Calculated properties

At the DFT-r2SCAN level, the (105) surface of Co5Al4Si (P4/mmm) shows an E_vac − E_F of 4.9 eV.
According to HSEsol, CsNaTe (P4/nmm) has a formation enthalpy of -1.2 eV/atom.
According to DFT-r2SCAN, Na4Ge2Se (Imma) (no spin) has a formation enthalpy of -0.6 eV/atom.
At the DFT-r2SCAN level, Hf2TlN (P63/mmc) shows a ρ of 14.08 g/cc, a cohesive energy of 5.90 eV/atom and a Fermi-level density of states of 0.372 per eV per atom.
According to DFT-HSE06, NaBaSr4GeSe5 (Amm2, #38) has a calculated minimum vertical gap between the valence and conduction bands of 2.06 eV and a bandgap calculated with spin–orbit coupling (SOC) of 1.97 eV.
At the DFT-r2SCAN level, boron oxyfluoride (BOF) (Pca21, #29) shows a volume of 10 Å³/atom.
According to r2SCAN+rVV10, Cs2TlBiSe3 (P213, #198) has an average surface energy of the equilibrium crystal shape of 0.26 J/m² and a formation energy at a particle size of 5 nm of -0.811 eV/atom.
According to DFT-PBEsol, the (021) surface of NiGa16Sn7O40 (Pmm2) (no spin) (remark: may be polar) has a γ_surf of 0.9 J/m².
According to DFT-r2SCAN, YUO4 (R-3m, #166) has a shear modulus of 75 GPa and a Young's modulus E of 199 GPa.
Measurements on Mg2TiO4 (Fd-3m) find a density of 3.53 g/cm³ (298 K). According to DFT-HSE06, normal spinel magnesium orthotitanate has a calculated minimum vertical gap between the valence and conduction bands of 6.40 eV, a ρ of 3.64 g/cc and an energy above the convex hull of competing phases of -1 meV per atom.
At the DFT-PBEsol level, the Ca2NiSi3(012) surface (Fddd, #70) (spin-unpolarized) shows an E_vac − E_F of 3.0 eV.
At the DFT-r2SCAN level, Mn2Fe3Al4 (P-3m1, #164) shows a maximum atomic magnetic moment μ_max of 3.29 μB, a saturation magnetisation μ_0M_s of 1.33 T, an absolute value of the spin polarization at E_F of 31 % and a magnetic energy difference ΔE = E_other − E_FM (lowest-energy other order) of 73 meV per magnetic atom.
At the DFT-r2SCAN level, Ca2MgPt7P3 (I-4m2) shows a ρ of 11.88 g/cc, an energy above the convex hull of competing phases of -65 meV per atom, a cohesive energy of 5.32 eV/atom and a Fermi-level density of states of 0.27 per eV per atom.
At the DFT-r2SCAN level, YSc3C3 (R3c) shows a ρ of 4.27 g/cc, an energy above the convex hull of competing phases of 45 meV per atom and a cohesive energy of 6.12 eV/atom.
At the DFT-r2SCAN level, PrWN3 (R3c, #161) shows a ρ of 9.50 g/cc and an energy above the convex hull of competing phases of -58 meV per atom.
According to r2SCAN+rVV10, AsTe (Fm-3m, #225) has a formation enthalpy of 0.1 eV/atom.
According to r2SCAN+rVV10, CsNb3O6 (R-3c, #167) has a ρ of 4.99 g/cc and a cohesive energy of 6.44 eV/atom.
At the DFT-r2SCAN level, BaZnAlF7 (C2/c, #15) shows a volume of 13 Å³/atom.
According to DFT-r2SCAN, C15 SrIr2 has a γ (most stable face and termination) of 0.96 J/m² and an electron work function for the energetically most favorable surface orientation and termination of 1.55 eV.
At the DFT-r2SCAN level, ScGa3Al2 (P-3m1, #164) shows a ρ of 5.09 g/cc, an energy above the convex hull of competing phases of 34 meV per atom, a cohesive energy of 3.60 eV/atom and a Fermi-level density of states of 0.31 per eV per atom.
According to DFT-r2SCAN, BaPd7ClF15 (R3, #146) has a K_0 of 94 GPa.
According to DFT-HSE06, ScAlW3O12 (P213, #198) has a calculated minimum vertical gap between the valence and conduction bands of 5.86 eV.
According to r2SCAN+rVV10, the Cs2HfO3(100) surface (Cmcm, #63) has a γ_surf of 0.5 J/m².
At the DFT-r2SCAN level, Sc3Hf11C13 (P2/m, #10) shows a ρ of 10.53 g/cc, an energy above the convex hull of competing phases of 8 meV per atom, a cohesive energy of 7.70 eV/atom and a Fermi-level density of states of 0.18 per eV per atom.
According to HSE06+D3, SbAsSe3 (P21/c) has a calculated bandgap energy of 1.3 eV.
According to DFT-HSE06, CsPd2S3 (R-3m) has a calculated minimum vertical gap between the valence and conduction bands of 1.82 eV.
At the DFT-r2SCAN level, Re3OsAl4Si4 (P4mm) shows a K_0 of 221 GPa.
At the DFT-r2SCAN level, Ti2(SO4)(OH)6 (C2/c, #15) shows a volume of 10 Å³/atom.
According to DFT-r2SCAN, the CuAgAl(001) surface (P4/nmm, #129) has a γ_surf of 1.2 J/m².
According to r2SCAN+rVV10, Rb3NaSrCl6 (R-3c) has a formation enthalpy of -2.4 eV/atom.
According to DFT-r2SCAN, SrSnTe2 (Pm) has a volume of 36 Å³/atom.
At the r2SCAN+rVV10 level, the NdAl3C3(10-17) surface (R3m, #160) (remark: may be polar) shows a γ_surf of 1.8 J/m².